formula; space group; theory; remark; formation energy [eV atom⁻¹]
Y2GaSi2; P4/mbm; PBEsol; -; -0.77
CdZnAl2In2O8; Cm; optPBE-vdW; -; -2.06
Sr-La-Ir compound SrLaIr; P3m1, trigonal; PBEsol; -; -0.32
V-Cr-Pt compound VCrPt4; Pmmm, orthorhombic; AM05; doubtful: it includes the strain energy of another functional's geometry; -0.36
Ba2SrB2O6; R-3m, rhombohedral; PBEsol; -; -2.91
Ti-Cu-Ga-Al compound TiCuGaAl; Pmmm, orthorhombic; LDA; -; -0.44
Zr-Ag compound ZrAg3; P63/mmc, hexagonal; optB86b-vdW; -; 0.01
BaAg2SiS2Te2; C2, monoclinic; AM05; doubtful: it includes the strain energy of another functional's geometry; -0.65
Ti-Ru-Al compound TiRuAl; P-62m, hexagonal; PBEsol; -; -0.54
TaTi2N3; P63mc; r2SCAN; -; -1.32
In3GaSb4Se4; Cm, monoclinic; HSE06+D3(BJ); -; -0.34
Pb4SSeTe2; R3m, rhombohedral; r2SCAN+SOC; doubtful: it includes the strain energy of another functional's geometry; -0.36
TaCu3; P63/mmc; PET-OMat-S (machine-learned potential); -; 0.18
NaLiZnGeSe4; Pc; PBEsol; -; -0.70
Pt-Pd-Li-Ag compound Pt4Pd6LiAg; I4/mmm, tetragonal; BEEF-vdW; -; -0.10
Mg-Y-Li compound Mg2Y3Li; P4/mmm, tetragonal; r2SCAN+rVV10; doubtful: it includes the strain energy of another functional's geometry; -0.04